DFT results

Q: What does r2SCAN+rVV10 give for polar orthorhombic (Pca21) Hf0.5Zr0.5O2 with Lu on 6.25% of the cation sites and Ta on 6.25% of the cation sites (stress-free, one quasi-random Hf14Zr14Lu2Ta2O64 cell, single domain, axis 1 the long one and 3 along the polarization as counted from fluorite) (remark: not checked against measurements)?
A: The piezoelectric tensor component e$_{33}$ is -1.50 C/m2, the piezoelectric tensor component e$_{31}$ is -1.67 C/m2, the piezoelectric tensor component e$_{32}$ is -1.61 C/m2, the piezoelectric tensor component e$_{15}$ is -0.24 C/m2 and the piezoelectric tensor component e$_{24}$ is 0.70 C/m2.

Task: estimate the HSE06 (partly with r2SCAN force constants) + T-matrix and Boltzmann transport result for gallium substituting for tin in rutile tin(IV) oxide (-1 charge state, 1 × 10²⁰ defects per cm³, excluding scattering by free carriers, isotropic average) (remark: the same calculation in r2SCAN missed its lab check on dopants that give free carriers; the defect's scattering is probably a little low).
Answer: LTC at 300 K with the defect modelled solely by changes in interatomic force constants 42.0 W m-1 K-1

Q: What does RPBE//rev-vdW-DF2 give for Si$_{3}$H$_{8}$* decomposition to SiH$_{3}$SiHSiH$_{3}$* + H* on the Si termination of C49-TiSi$_{2}$(021) in the a < c < b cell setting (remark: further bonds break past the saddle)?
A: The E$_{TS}$ relative to the gas-phase reactant is 0.29 eV.

Q: What does LC-ωPBE-D3(BJ)/SMD//B3LYP-D4 give for the oxidation of the Ge-Sn bond in the GeSn cluster model GeH$_{3}$-SnH$_{3}$ by aqueous peracetic acid (etchant conc. 1 M, single-step oxidation, 3 added explicit H₂O) (remark: this method missed its lab check; the change with temperature is unreliable; B3LYP-D4 and ωB97M-V disagree, so the saddle may be misplaced)?
A: The log10 of the pseudo-first-order Eyring rate constant per bond in s⁻¹ at 80 °C and 1 mol/L etchant is -12.6.

Q: What does rev-vdW-DF2 give for SiH3SiH adsorbed on Si-terminated IrSi(011) (axes b < a < c) (remark: some starts fell apart, so it may be short-lived)?
A: The adsorbate net charge from Bader charge analysis is 0.66 e, the adsorbate-induced work function change, one adsorbate per 1.57 nm² is -0.09 eV and the ω$_{max}$ of the adsorbate (harmonic) is 2142 cm⁻¹.

Q: What does ωB97M-V//ωB97X-D3(BJ) give for the gas-phase dissociation Ru(allyl)I(CO) → RuI(CO) + allyl (remark: not checked against measurements; a ground state's spin is unsure)?
A: The bond strength (BDE, 0 K) is 3.16 eV.

Q: What does r2SCAN+rVV10 give for orthorhombic antipolar ZrO$_{2}$ (space group No. 61, Pbca) containing scandium on 6.25% of its cation sites and charge-balancing oxygen vacancies on 1.56% of its O sites (polar-phase (111) in-plane lattice, ε$_{∥}$ = +2%, this phase in its lowest-energy epitaxial orientation, single quasirandom Zr$_{30}$Sc$_{2}$O$_{63}$ supercell)?
A: The effective coordination number of scandium is 6.3, the average bond distance of Sc to its bonded neighbors is 2.160 Å, the effective coordination number of zirconium is 6.7, the average bond distance of Zr to its bonded neighbors is 2.159 Å, the effective coordination number of oxygen is 3.4 and the average bond distance of O to its bonded neighbors is 2.158 Å.

Q: What does HISS give for O-site F in amorphous In-Zn mixed oxide ([In]:[Zn] = 2:1) (on a fourfold O site with Zn (1.96, 2.04 Å) and In (2.13, 2.20 Å) neighbors in the pristine host, Fermi energy at the conduction band edge, with respect to ½F$_{2}$ and ½O$_{2}$) (remark: a learned potential made the glass; not checked against measurements; one site in one model)?
A: The energy of formation for charge state +1 is -0.91 eV.